Calculated properties

Formula; Case; Functional; Remark; Result
bare SnO₂ rutile (110); "etch step *SnBr2 + HBr(g) → *SnBr2-Br + H (on 1 O) (HBr splitting its H-Br bond; once the site has reacted with 2 HBr), 1.29 nm² slab model"; HSE06-D3(BJ)//r²SCAN+rVV10; "not checked against measurements; a surface atom is also pulled from its site; other bonds change too; sensitive to the slab's thickness; the product isn't quite the equation's"; ΔE (separated reactants → product) -2.67 eV
gaseous CHBr3; name: tribromomethane; binary-encounter-Bethe (BEB) theory on G0W0 levels//ωB97X-D3(BJ); not checked against measurements; electron energy at the peak of the ionisation cross section 62 eV
amorphous oxide of Ga and Zn in the atomic ratio 2:1; "O atom (bonded to 2 Ga and 1 Zn; 3.80 Å from the defect) at an O vacancy with two H 3.4 and 5.8 Å away (charge +2; as one H on metal and a hydroxyl; the missing O was bonded to 2 Ga and 1 Zn; the metals nearest to the vacant site are Ga at 1.7 Å, Ga at 2.0 Å, Zn at 2.2 Å, Ga at 3.3 Å and Zn at 3.4 Å)"; r²SCAN; "not checked against measurements; a learned potential made the glass; includes a lasting rearrangement of the glass; without the cell's charged background, about 0.2 eV higher per unit of positive charge; with the core hole its sign may differ"; "initial-state contribution to the O 1s binding energy shift from the average over O atoms in the defect-free film -0.10 eV; change in the atom's initial-state O 1s binding energy on introducing the defect 0.10 eV"
In-Ga-Zn oxide (amorphous, 4:1:1 metal atomic ratio); "O atom (neighbours Ga at 1.94 Å (which has 3 O), In at 2.05 Å (4 O), In at 2.30 Å (6 O), In at 2.33 Å (6 O); 3.17 Å from the defect) at an O vacancy holding one H (charge -1; as H on metal; the missing O was bonded to 2 In, 1 Ga and 1 Zn; nearest metals In at 1.7 Å, Ga at 1.8 Å, Zn at 2.3 Å, In at 2.5 Å and Zn at 3.8 Å)"; LAK ΔSCF on r²SCAN geometries; "not checked against measurements; a learned potential made the glass; metals trap two of the electrons, and in HSE06 such forms are almost never as stable as charge +1; without the cell's charged background, about 0.2 eV higher per unit of positive charge"; core-electron binding energy shift ΔCEBE of O 1s from the O mean in the defect-free film 0.17 eV
α-cristobalite SiO2(101) with 4.9 single silanols per nm²; "reaction O-VO(OiPr)2* + H → O-VO(OiPr)* + iPrOH (ligand's removal by a hydrogen atom; following O-H* + VO(OiPr)3 → O-VO(OiPr)2* + iPrOH; the grafted V is bonded to one O of the surface), 1.63 nm² cell"; HSE06-D3(BJ)//r²SCAN+rVV10; not checked against measurements; "activation energy from the adsorbed state 0.29 eV; apparent activation energy (TS relative to the separated reactants) 0.27 eV; reverse barrier from the adsorbed products 2.76 eV; maximum uphill energy along the full pathway through desorption, from any state to any later one 1.10 eV"
clean anatase-TiO₂(101) slab; Mo atom (bonded to 6 F, and to O of the surface) of intact adsorbed MoF6, adsorbate coverage of 0.86 per nm²; r²SCAN on r²SCAN+rVV10 geometries; "at best metastable, as a reacted form is lower; less sure, as electrons probably drifted into a level that the hole pulls down"; "Bader charge on core-ionised Mo, counting the hole's positive charge 2.80 e; increase in the adsorbate's Bader electron population with the core hole (an overestimate of the charge transfer) 0.62"
Ru-doped Σ7 (321)[-111] symmetric tilt grain boundary of bcc Mo; solute in place of Mo, solute density per area 5.38 nm⁻²; r²SCAN + Landauer transport; "this method missed its lab check on pure metals' clean boundaries; the solute changed the boundary's structure; may not be converged"; "solute-induced increase in specific grain boundary resistance 0.128 fΩ m²; areal resistance 0.895 fΩ m²; ⟨R⟩, average electron reflection probability 51.6 %; Landauer conductance divided by cross-sectional area 0.5767 ×10¹⁵ S/m²"
freestanding (111)-oriented monoclinic HfO₂ (P21/c) thin film with a thickness of 6 cation layers; clean surfaces, 2 La substituting for Hf and 1 O vacancy per 49 Å² cell, dopants in the central layers; r²SCAN+rVV10; not checked against measurements; "mean doping-induced bond-vector change in cation layer 1 from the surface, averaged over both faces 0.06 Å; mean doping-induced bond-vector change in cation layer 2 from the surface, averaged over both faces 0.12 Å; mean doping-induced bond-vector change in cation layer 3 from the surface, averaged over both faces 0.39 Å"